compound  case  method  remark  result
aqueous-phase P–F hydrolysis of [PH(O)₂–F]⁻ with H₃O⁺ acting as the acid  3 further explicit waters, etchant at 1 mol/L, associative path  LC-ωPBE-D3(BJ)/SMD//B3LYP-D4  this method missed its lab check; in ωB97M-V/SMD it lies below a neighboring minimum, so is no barrier from that side; probably too high, as the hydronium must stay beside the bond  Gibbs free energy change from the isolated reactants to the second transition state (hydrogen transfer) at 25 °C 73.1 kJ mol⁻¹
Si–N bond cleavage in the silicon nitride cluster model Si(OH)₃-N(SiH₃)₂ by two HF molecules in aqueous solution  3 further explicit waters, etchant at 1 mol/L, its parts already together, associative path  LC-ωPBE-D3(BJ)/SMD//B3LYP-D4  this method missed its lab check; in ωB97M-V/SMD it lies below a neighboring minimum, so is no barrier from that side  Gibbs free energy change from the isolated reactants to the second transition state (hydrogen transfer) at 25 °C 36.7 kJ mol⁻¹
Si(SiH₃)F₂-SiH₃ + H2O (aqueous Si–Si cleavage assisted by H2NCH2CH2NH2, Si cluster model)  3 further explicit waters, etchant at 1 mol/L, associative path  PBE0-D3(BJ)/SMD//B3LYP-D4  this method missed its lab check; in ωB97M-V/SMD it lies below a neighboring minimum, so is no barrier from that side  Gibbs free energy change from the isolated reactants to the second transition state (hydrogen transfer) at 25 °C -17.6 kJ mol⁻¹
oxidation of Ge(SiH₃)F₂-H (a cluster analogue of SiGe) at its Ge-H bond by ethaneperoxoic acid in aqueous media  3 further explicit waters, etchant at 1 mol/L, multistep oxidation  ωB97M-V/C-PCM//B3LYP-D4  this method missed its lab check; probably too high, as this functional overestimates saddles with a long O-O bond  relative Gibbs energy of TS2 at 25 °C (forming H-O, breaking Ge-H and O-O, transferring H, separated reactants = 0) 137.3 kJ mol⁻¹
the aqueous cleavage of the Si-Sb bond of SiH2(OH)-SbH2 (a cluster model of antimony-doped silicon) by HF2⁻  3 further explicit waters, etchant at 1 mol/L, associative path  r²SCAN-D4/SMD//B3LYP-D4  this method missed its lab check; in ωB97M-V/SMD it lies below a neighboring minimum, so is no barrier from that side  ΔG_TS2 (Si-Sb breaking + H transfer, T = 25 °C, relative to the free reactants) 27.5 kJ mol⁻¹
aqueous cleavage of the Si-Sb bond of SiH2(OH)-SbH2 (a cluster model of antimony-doped silicon) by OH⁻  3 further explicit waters, etchant at 1 mol/L, associative path  ωB97M-V/SMD//B3LYP-D4  this method missed its lab check; in ωB97M-V/SMD it lies below a neighboring minimum, so is no barrier from that side  ΔG of TS2 vs. separated reactants (Si–Sb cleavage, 25 °C) -4.8 kJ mol⁻¹
hydrolysis of the Ga–As bond in the GaAs cluster model Ga(OH)₂(H₂O)-AsH₂ by H2O in aqueous solution  4 further explicit waters, in pure water, hydrolysis  r²SCAN-D4/SMD//B3LYP-D4  this method missed its lab check; in ωB97M-V/SMD it lies below a neighboring minimum, so is no barrier from that side; includes the metal's uptake of water; the metal may hold too few waters  ΔG of TS2 vs. separated reactants (Ga–As cleavage, 25 °C) 14.9 kJ mol⁻¹
the aqueous oxidation of the Si-Si bond of Si(SiH3)2(OH)-SiH3 (a cluster model of silicon) by HO2⁻  1 further explicit water, etchant at 1 mol/L, multistep oxidation  r²SCAN-D4/SMD//B3LYP-D4  this method missed its lab check; the vibrations don't confirm a saddle; with so few waters the separated reactants lie too high, so the etchant seems too reactive  relative Gibbs energy of TS2 at 25 °C (forming Si-O, breaking Si-Si and O-O, transferring H, separated reactants = 0) -16.3 kJ mol⁻¹